Simulation summary

Calculations on W (tungsten) (space group Im-3m) (fully relaxed (110)[1-11] shear deformation) with r2SCAN meta-GGA yield a linear-elastic shear modulus of 174 GPa.
Calculations on the band of the Si-O stretch of OH bonded to Si (mixed with the motion of the slab's own bonds; the lower in wavenumber of 2 such; one mode per cell) at the reacting site before the step O-H* + SiMe3Cl → O-SiMe2Cl* + CH4 on amorphous SiO2 with 4.1 OH per nm² (1.5 nm² cell) with r2SCAN+rVV10 (remark: not checked against measurements; one small patch, and a learned potential made the glass; less sure, as it couples to atoms that were held) yield an IR intensity per cell with the field normal to the surface of 10 km/mol.
Calculations on Re at the coincidence interface of Mo(110) with TiN(001) (substituting for Mo 3.2 Å from the interface plane, one solute atom per 0.84 nm², matched at 12:10 surface cells, rotated by 26.2°, TiN strained by -1.9% and -4.1%) with r2SCAN meta-GGA (remark: not checked against measurements; an idealized interface, with no sites tried inside the TiN) yield an energy of the segregated solute minus that of the solute on a substitutional site in bulk Mo of -0.21 eV.
With r2SCAN meta-GGA, we obtain for an O atom (bonded to 3 Ga; 2.54 Å from the defect) at an O vacancy holding two H (charge +2; as one H on metal and a hydroxyl; the missing O was bonded to 3 Ga; nearest metals Ga at 1.6 Å, Ga at 2.1 Å, Ga at 2.7 Å, Ga at 2.9 Å and In at 3.4 Å) in amorphous InGaZnO4 (cooled at 3 K/ps) (remark: not checked against measurements; a learned potential made the glass; includes a lasting rearrangement of the glass; without the cell's charged background, about 0.2 eV higher per unit of positive charge; with the core hole its sign may differ) an initial-state O 1s core-level binding energy shift relative to the O average in the defect-free film of 0.05 eV and an initial-state O 1s core-level binding energy shift relative to the same atom in the defect-free structure of -0.16 eV.